Computed values

| Formula | System | Method | Remark | Result |
|---|---|---|---|---|
| amorphous In-Ga-Zn oxide (In:Ga:Zn = 5:1:6) | O atom (bonded to 1 In and 3 Zn; 2.89 Å from the defect) at an O vacancy holding one H (charge -1; as H on metal; the missing O was bonded to 1 In and 2 Zn; nearest metals Zn at 1.9 Å, Zn at 2.0 Å, In at 2.4 Å, In at 2.7 Å and Zn at 2.8 Å) | r²SCAN | not checked against measurements; a learned potential made the glass; metals trap two of the electrons, and in HSE06 such forms are almost never as stable as charge +1; without the cell's charged background, about 0.2 eV higher per unit of positive charge; with the core hole its sign may differ | initial-state O 1s binding-energy shift (relative to its element's mean in the defect-free film) 0.21 eV; initial-state O 1s binding-energy shift (relative to the same atom without the defect) 0.09 eV |
| amorphous In-Zn oxide (In:Zn = 5:1) | O atom (bonded to 3 In and 1 Zn; 2.74 Å from the defect) at an O vacancy holding one H (charge +1; as H on metal; the missing O was bonded to 3 In; nearest metals In at 1.9 Å, In at 2.0 Å, In at 2.1 Å, In at 3.6 Å and In at 3.7 Å) | r²SCAN | not checked against measurements; a learned potential made the glass; without the cell's charged background, about 0.2 eV higher per unit of positive charge; with the core hole its sign may differ | initial-state O 1s binding-energy shift (relative to its element's mean in the defect-free film) 0.14 eV; initial-state O 1s binding-energy shift (relative to the same atom without the defect) 0.30 eV |
| amorphous phase of In-Ga-Zn-O with 2:1:3 cation stoichiometry | O atom (bonded to 1 In and 4 Zn; 3.70 Å from the defect) at interstitial H (charge +1; as a hydroxyl; nearest metals Zn at 2.4 Å, Zn at 2.5 Å, Zn at 2.6 Å, Ga at 2.9 Å and Zn at 3.2 Å) | r²SCAN | not checked against measurements; a learned potential made the glass; includes a lasting rearrangement of the glass; without the cell's charged background, about 0.2 eV higher per unit of positive charge; with the core hole its sign may differ | initial-state O 1s binding-energy shift (relative to its element's mean in the defect-free film) 0.72 eV; initial-state O 1s binding-energy shift (relative to the same atom without the defect) -0.04 eV |
| amorphous phase of In-Ga-Zn-O with 2:1:1 cation stoichiometry | O atom (bonded to 3 In and 1 Ga; 2.89 Å from the defect) at interstitial H (charge -1; as a hydroxyl; nearest metals Ga at 2.2 Å, Zn at 2.3 Å, In at 2.4 Å, In at 3.0 Å and In at 3.0 Å) | r²SCAN | not checked against measurements; a learned potential made the glass; it may ionize in a larger cell; metals trap two of the electrons, and in HSE06 such forms are almost never as stable as charge +1; without the cell's charged background, about 0.2 eV higher per unit of positive charge; with the core hole its sign may differ | initial-state O 1s binding-energy shift (relative to its element's mean in the defect-free film) -0.15 eV; initial-state O 1s binding-energy shift (relative to the same atom without the defect) -0.05 eV |
| a-In-Ga-O (cation ratio In:Ga = 2:1) | O atom (bonded to 2 In and 1 Ga; to 2 In and 2 Ga without the defect; 2.03 Å from the defect) at an O vacancy (charge 0; the missing O was bonded to 3 In and 1 Ga; nearest metals In at 2.0 Å, In at 2.1 Å, In at 2.1 Å, Ga at 2.3 Å and Ga at 4.0 Å) | r²SCAN | not checked against measurements; a learned potential made the glass; it may ionize in a larger cell; with the core hole its sign may differ | initial-state O 1s binding-energy shift (relative to its element's mean in the defect-free film) 0.06 eV; initial-state O 1s binding-energy shift (relative to the same atom without the defect) -0.03 eV |
| amorphous In-Ga oxide (In:Ga = 1:5) | O atom (bonded to 3 Ga; 2.76 Å from the defect) at an O vacancy holding one H (charge +1; as H on metal; the missing O was bonded to 4 Ga; nearest metals Ga at 1.9 Å, Ga at 2.1 Å, Ga at 2.5 Å, Ga at 2.7 Å and Ga at 3.0 Å) | r²SCAN | not checked against measurements; a learned potential made the glass; the structure isn't a minimum in HSE06; includes a lasting rearrangement of the glass; without the cell's charged background, about 0.2 eV higher per unit of positive charge; with the core hole its sign may differ | initial-state O 1s binding-energy shift (relative to its element's mean in the defect-free film) 0.57 eV; initial-state O 1s binding-energy shift (relative to the same atom without the defect) 0.04 eV |
| amorphous In-Zn oxide (In:Zn = 1:2) | O atom (bonded to 3 In; 3.13 Å from the defect) at an O vacancy (charge +2; the missing O was bonded to 2 In and 2 Zn; nearest metals Zn at 2.2 Å, Zn at 2.7 Å, In at 2.8 Å, In at 3.0 Å and Zn at 3.1 Å) | r²SCAN | not checked against measurements; a learned potential made the glass; without the cell's charged background, about 0.2 eV higher per unit of positive charge; with the core hole its sign may differ | initial-state O 1s binding-energy shift (relative to its element's mean in the defect-free film) -0.20 eV; initial-state O 1s binding-energy shift (relative to the same atom without the defect) -0.05 eV |
| melt-quenched amorphous InGaZnO4 (quench rate 270 K/ps) | O atom (bonded to 2 Ga and 1 Zn; 3.15 Å from the defect) at an O vacancy with one H 3.5 Å away (charge -1; as H on metal; the missing O was bonded to 1 In and 3 Zn; the metals nearest to the vacant site are In at 1.6 Å, In at 1.8 Å, Zn at 2.0 Å, Zn at 3.6 Å and In at 3.9 Å) | r²SCAN | not checked against measurements; a learned potential made the glass; metals trap two of the electrons, and in HSE06 such forms are almost never as stable as charge +1; includes a lasting rearrangement of the glass; without the cell's charged background, about 0.2 eV higher per unit of positive charge; with the core hole its sign may differ | initial-state O 1s binding-energy shift (relative to its element's mean in the defect-free film) 0.33 eV; initial-state O 1s binding-energy shift (relative to the same atom without the defect) 0.12 eV |
| amorphous phase of In-Ga-Zn-O with 2:3:1 cation stoichiometry | O atom (bonded to 1 In, 2 Ga and 1 Zn; 2.98 Å from the defect) at interstitial H (charge -1; as H on metal; nearest metals Ga at 1.6 Å, In at 2.0 Å, Zn at 3.0 Å, Ga at 3.1 Å and In at 3.5 Å) | r²SCAN | not checked against measurements; a learned potential made the glass; usually not the lowest form at this charge; includes a lasting rearrangement of the glass; without the cell's charged background, about 0.2 eV higher per unit of positive charge; with the core hole its sign may differ | initial-state O 1s binding-energy shift (relative to its element's mean in the defect-free film) -0.57 eV; initial-state O 1s binding-energy shift (relative to the same atom without the defect) 0.06 eV |
| amorphous In-Ga-Zn oxide (In:Ga:Zn = 3:2:1) | O atom (bonded to 2 Ga and 1 Zn; 2.89 Å from the defect) at interstitial H (charge -1; as a hydroxyl; nearest metals Ga at 2.5 Å, In at 2.7 Å, In at 2.9 Å, In at 2.9 Å and In at 3.0 Å) | r²SCAN | not checked against measurements; a learned potential made the glass; it may ionize in a larger cell; metals trap two of the electrons, and in HSE06 such forms are almost never as stable as charge +1; includes a lasting rearrangement of the glass; without the cell's charged background, about 0.2 eV higher per unit of positive charge; with the core hole its sign may differ | initial-state O 1s binding-energy shift (relative to its element's mean in the defect-free film) 0.09 eV; initial-state O 1s binding-energy shift (relative to the same atom without the defect) 0.03 eV |
| a-In-Zn-O (cation ratio In:Zn = 2:1) | O atom (bonded to 3 In; 3.30 Å from the defect) at an O vacancy holding one H (charge -1; as H on metal; the missing O was bonded to 3 In; nearest metals In at 1.8 Å, In at 2.1 Å, In at 2.7 Å, In at 3.5 Å and In at 3.6 Å) | r²SCAN | not checked against measurements; a learned potential made the glass; it may ionize in a larger cell; metals trap two of the electrons, and in HSE06 such forms are almost never as stable as charge +1; without the cell's charged background, about 0.2 eV higher per unit of positive charge; with the core hole its sign may differ | initial-state O 1s binding-energy shift (relative to its element's mean in the defect-free film) -0.55 eV; initial-state O 1s binding-energy shift (relative to the same atom without the defect) 0.02 eV |
| amorphous phase of In-Ga-Zn-O with 1:2:1 cation stoichiometry | O atom (bonded to 1 In, 1 Ga and 2 Zn; 3.25 Å from the defect) at interstitial H (charge -1; as H on metal; nearest metals Zn at 1.6 Å, Ga at 1.9 Å, Ga at 3.0 Å, Ga at 3.1 Å and Ga at 3.2 Å) | r²SCAN | not checked against measurements; a learned potential made the glass; usually not the lowest form at this charge; without the cell's charged background, about 0.2 eV higher per unit of positive charge; with the core hole its sign may differ | initial-state O 1s binding-energy shift (relative to its element's mean in the defect-free film) 0.33 eV; initial-state O 1s binding-energy shift (relative to the same atom without the defect) 0.22 eV |
| a-Ga-Zn-O (cation ratio Ga:Zn = 2:1) | O atom (neighbours Ga at 1.82 Å (which has 4 O), Ga at 1.86 Å (4 O), Zn at 1.96 Å (4 O); 3.9 Å from the defect) at an O vacancy with one H 2.3 Å away (charge -1; as H on metal; the missing O was bonded to 2 Ga and 1 Zn; the metals nearest to the vacant site are Zn at 1.2 Å, Ga at 1.7 Å, Ga at 2.5 Å, Ga at 3.0 Å and Ga at 3.1 Å) | r²SCAN | not checked against measurements; a learned potential made the glass; metals trap two of the electrons; without the cell's charged background, about 0.2 eV higher per unit of positive charge; with the core hole its sign may differ | initial-state O 1s binding-energy shift (relative to its element's mean in the defect-free film) -0.47 eV; initial-state O 1s binding-energy shift (relative to the same atom without the defect) -0.80 eV |
| amorphous In-Ga oxide (In:Ga = 1:1) | O atom (bonded to 2 In and 1 Ga; 3.39 Å from the defect) at an O vacancy holding one H (charge +1; as H on metal; the missing O was bonded to 3 In and 1 Ga; nearest metals In at 2.0 Å, In at 2.1 Å, Ga at 2.4 Å, In at 2.6 Å and In at 3.8 Å) | r²SCAN | not checked against measurements; a learned potential made the glass; without the cell's charged background, about 0.2 eV higher per unit of positive charge; with the core hole its sign may differ | initial-state O 1s binding-energy shift (relative to its element's mean in the defect-free film) -0.24 eV; initial-state O 1s binding-energy shift (relative to the same atom without the defect) -0.07 eV |
| amorphous In-Ga-Zn oxide (In:Ga:Zn = 5:1:3) | O vacancy (charge +2) | r²SCAN | not checked against measurements; a learned potential made the glass; without the cell's charged background, about 0.2 eV higher per unit of positive charge; with the core hole its sign may differ; some sites aren't minima in HSE06; some sites include a lasting rearrangement of the glass | initial-state O 1s binding-energy shift (averaged over the O within 4 Å of the defect, relative to the same atoms without it, mean over 27 sites) 0.14 eV; initial-state O 1s binding-energy shift (averaged over the O within 4 Å of the defect, relative to the same atoms without it, lowest of 27 sites) -0.12 eV; initial-state O 1s binding-energy shift (averaged over the O within 4 Å of the defect, relative to the same atoms without it, highest of 27 sites) 0.36 eV |
| amorphous phase of In-Ga-Zn-O with 1:3:2 cation stoichiometry | O atom (bonded to 1 In, 2 Ga and 1 Zn; 3.80 Å from the defect) at interstitial H (charge +1; as a hydroxyl; nearest metals Ga at 2.4 Å, Ga at 2.5 Å, Ga at 2.5 Å, Zn at 2.6 Å and In at 3.1 Å) | r²SCAN | not checked against measurements; a learned potential made the glass; without the cell's charged background, about 0.2 eV higher per unit of positive charge; with the core hole its sign may differ | initial-state O 1s binding-energy shift (relative to its element's mean in the defect-free film) 0.57 eV; initial-state O 1s binding-energy shift (relative to the same atom without the defect) 0.18 eV |
| a-In-Ga-O (cation ratio In:Ga = 3:1) | O atom (bonded to 4 In; 2.79 Å from the defect) at an O vacancy with one H 2.3 Å away (charge -1; as H on metal; the missing O was bonded to 3 In; the metals nearest to the vacant site are In at 1.3 Å, In at 2.0 Å, In at 2.5 Å, In at 3.7 Å and In at 3.8 Å) | r²SCAN | not checked against measurements; a learned potential made the glass; the structure isn't a minimum in HSE06; it may ionize in a larger cell; metals trap two of the electrons, and in HSE06 such forms are almost never as stable as charge +1; without the cell's charged background, about 0.2 eV higher per unit of positive charge; with the core hole its sign may differ | initial-state O 1s binding-energy shift (relative to its element's mean in the defect-free film) 0.61 eV; initial-state O 1s binding-energy shift (relative to the same atom without the defect) 0.39 eV |
| Ga2O3 (amorphous) | O atom (bonded to 4 Ga; 3.75 Å from the defect) at an O vacancy (charge 0; the missing O was bonded to 3 Ga; nearest metals Ga at 1.6 Å, Ga at 1.7 Å, Ga at 1.8 Å, Ga at 3.2 Å and Ga at 3.4 Å) | r²SCAN | not checked against measurements; a learned potential made the glass; with the core hole its sign may differ | initial-state O 1s binding-energy shift (relative to its element's mean in the defect-free film) 0.51 eV; initial-state O 1s binding-energy shift (relative to the same atom without the defect) 0.03 eV |
| amorphous phase of In-Ga-Zn-O with 10:1:1 cation stoichiometry | O atom (bonded to 3 In; 2.93 Å from the defect) at interstitial H (charge -1; as a hydroxyl; nearest metals In at 2.3 Å, Zn at 2.4 Å, In at 2.5 Å, In at 2.7 Å and In at 2.9 Å) | r²SCAN | not checked against measurements; a learned potential made the glass; it may ionize in a larger cell; metals trap two of the electrons, and in HSE06 such forms are almost never as stable as charge +1; includes a lasting rearrangement of the glass; without the cell's charged background, about 0.2 eV higher per unit of positive charge; with the core hole its sign may differ | initial-state O 1s binding-energy shift (relative to its element's mean in the defect-free film) -0.07 eV; initial-state O 1s binding-energy shift (relative to the same atom without the defect) -0.13 eV |
| a-Ga-Zn-O (cation ratio Ga:Zn = 1:1) | O atom (bonded to 2 Ga and 2 Zn; 2.79 Å from the defect) at interstitial H (charge -1; as H on metal; nearest metals Ga at 1.6 Å, Ga at 2.5 Å, Zn at 2.7 Å, Ga at 2.8 Å and Zn at 3.0 Å) | r²SCAN | not checked against measurements; a learned potential made the glass; usually not the lowest form at this charge; includes a lasting rearrangement of the glass; without the cell's charged background, about 0.2 eV higher per unit of positive charge; with the core hole its sign may differ | initial-state O 1s binding-energy shift (relative to its element's mean in the defect-free film) 0.27 eV; initial-state O 1s binding-energy shift (relative to the same atom without the defect) 0.26 eV |
| a-In-Zn-O (cation ratio In:Zn = 1:1) | O atom (bonded to 4 In; 3.69 Å from the defect) at an O vacancy holding two H (charge +2; as one H on metal and a hydroxyl; the missing O was bonded to 2 In and 2 Zn; nearest metals Zn at 1.9 Å, In at 2.1 Å, Zn at 2.6 Å, In at 3.0 Å and In at 3.6 Å) | r²SCAN | not checked against measurements; a learned potential made the glass; without the cell's charged background, about 0.2 eV higher per unit of positive charge; with the core hole its sign may differ | initial-state O 1s binding-energy shift (relative to its element's mean in the defect-free film) 0.42 eV; initial-state O 1s binding-energy shift (relative to the same atom without the defect) -0.09 eV |
| amorphous Ga-Zn oxide (Ga:Zn = 5:1) | O atom (bonded to 3 Ga; 3.83 Å from the defect) at an O vacancy holding one H (charge +1; as H on metal; the missing O was bonded to 3 Ga; nearest metals Ga at 1.6 Å, Ga at 1.9 Å, Ga at 3.0 Å, Ga at 3.2 Å and Ga at 3.6 Å) | r²SCAN | not checked against measurements; a learned potential made the glass; includes a lasting rearrangement of the glass; without the cell's charged background, about 0.2 eV higher per unit of positive charge; with the core hole its sign may differ | initial-state O 1s binding-energy shift (relative to its element's mean in the defect-free film) 0.59 eV; initial-state O 1s binding-energy shift (relative to the same atom without the defect) 0.12 eV |
| amorphous phase of In-Ga-Zn-O with 3:1:1 cation stoichiometry | O atom (bonded to 3 In and 1 Ga; 2.77 Å from the defect) at an O vacancy holding one H (charge +1; as H on metal; the missing O was bonded to 4 In; nearest metals In at 2.1 Å, In at 2.2 Å, In at 2.6 Å, In at 2.6 Å and In at 3.7 Å) | r²SCAN | not checked against measurements; a learned potential made the glass; without the cell's charged background, about 0.2 eV higher per unit of positive charge; with the core hole its sign may differ | initial-state O 1s binding-energy shift (relative to its element's mean in the defect-free film) 0.03 eV; initial-state O 1s binding-energy shift (relative to the same atom without the defect) -0.03 eV |
| amorphous phase of In-Ga-Zn-O with 1:4:1 cation stoichiometry | O atom (bonded to 1 Ga and 2 Zn; 2.65 Å from the defect) at interstitial H (charge -1; as H on metal; nearest metals Zn at 1.7 Å, Zn at 1.7 Å, Ga at 2.6 Å, Ga at 3.1 Å and In at 3.3 Å) | r²SCAN | not checked against measurements; a learned potential made the glass; usually not the lowest form at this charge; without the cell's charged background, about 0.2 eV higher per unit of positive charge; with the core hole its sign may differ | initial-state O 1s binding-energy shift (relative to its element's mean in the defect-free film) -0.69 eV; initial-state O 1s binding-energy shift (relative to the same atom without the defect) -0.24 eV |
| amorphous phase of In-Ga-Zn-O with 1:1:2 cation stoichiometry | O atom (bonded to 1 In, 1 Ga and 1 Zn; 3.65 Å from the defect) at an O vacancy with one H 3.4 Å away (charge -1; as H on metal; the missing O was bonded to 1 Ga and 3 Zn; the metals nearest to the vacant site are Zn at 1.5 Å, Ga at 1.6 Å, Zn at 2.8 Å, Zn at 3.3 Å and Zn at 3.4 Å) | r²SCAN | not checked against measurements; a learned potential made the glass; metals trap two of the electrons, and in HSE06 such forms are almost never as stable as charge +1; without the cell's charged background, about 0.2 eV higher per unit of positive charge; with the core hole its sign may differ | initial-state O 1s binding-energy shift (relative to its element's mean in the defect-free film) 0.19 eV; initial-state O 1s binding-energy shift (relative to the same atom without the defect) 0.07 eV |
| amorphous In2O3 | O atom (bonded to 3 In; 3.69 Å from the defect) at interstitial H (charge +1; as a hydroxyl; nearest metals In at 2.6 Å, In at 2.7 Å, In at 3.1 Å, In at 3.3 Å and In at 3.4 Å) | r²SCAN | not checked against measurements; a learned potential made the glass; includes a lasting rearrangement of the glass; without the cell's charged background, about 0.2 eV higher per unit of positive charge; with the core hole its sign may differ | initial-state O 1s binding-energy shift (relative to its element's mean in the defect-free film) -0.54 eV; initial-state O 1s binding-energy shift (relative to the same atom without the defect) -0.08 eV |
| amorphous phase of In-Ga-Zn-O with 1:1:4 cation stoichiometry | O atom (bonded to 1 In, 1 Ga and 1 Zn; 2.92 Å from the defect) at interstitial H (charge +1; as a hydroxyl; nearest metals Zn at 2.3 Å, Ga at 2.6 Å, Ga at 2.7 Å, In at 2.9 Å and Zn at 2.9 Å) | r²SCAN | not checked against measurements; a learned potential made the glass; without the cell's charged background, about 0.2 eV higher per unit of positive charge; with the core hole its sign may differ | initial-state O 1s binding-energy shift (relative to its element's mean in the defect-free film) -0.32 eV; initial-state O 1s binding-energy shift (relative to the same atom without the defect) 0.13 eV |
| amorphous In-Zn oxide (In:Zn = 1:5) | O atom (neighbours Zn at 1.96 Å (which has 4 O), Zn at 2.01 Å (4 O), Zn at 2.04 Å (4 O), In at 2.17 Å (3 O); 2.91 Å from the defect) at an O vacancy (charge 0; the missing O was bonded to 2 In and 2 Zn; nearest metals In at 1.7 Å, Zn at 1.9 Å, Zn at 2.1 Å, In at 2.9 Å and Zn at 3.2 Å) | r²SCAN | not checked against measurements; a learned potential made the glass; it may ionize in a larger cell; with the core hole its sign may differ | initial-state O 1s binding-energy shift (relative to its element's mean in the defect-free film) -0.14 eV; initial-state O 1s binding-energy shift (relative to the same atom without the defect) -0.41 eV |
| amorphous phase of In-Ga-Zn-O with 4:2:3 cation stoichiometry | O atom (bonded to 3 In and 1 Ga; 3.40 Å from the defect) at an O vacancy with one H 3.4 Å away (charge -1; as H on metal; the missing O was bonded to 1 In, 1 Ga and 2 Zn; the metals nearest to the vacant site are In at 1.4 Å, In at 2.1 Å, In at 2.1 Å, Zn at 3.0 Å and Ga at 3.4 Å) | r²SCAN | not checked against measurements; a learned potential made the glass; metals trap two of the electrons, and in HSE06 such forms are almost never as stable as charge +1; without the cell's charged background, about 0.2 eV higher per unit of positive charge; with the core hole its sign may differ | initial-state O 1s binding-energy shift (relative to its element's mean in the defect-free film) 0.27 eV; initial-state O 1s binding-energy shift (relative to the same atom without the defect) -0.13 eV |
| amorphous phase of In-Ga-Zn-O with 4:1:1 cation stoichiometry | O atom (bonded to 4 In; 3.57 Å from the defect) at an O vacancy (charge 0; the missing O was bonded to 3 In; nearest metals In at 1.5 Å, In at 2.3 Å, In at 2.8 Å, In at 3.8 Å and In at 3.9 Å) | r²SCAN | not checked against measurements; a learned potential made the glass; includes a lasting rearrangement of the glass; with the core hole its sign may differ | initial-state O 1s binding-energy shift (relative to its element's mean in the defect-free film) 0.06 eV; initial-state O 1s binding-energy shift (relative to the same atom without the defect) 0.32 eV |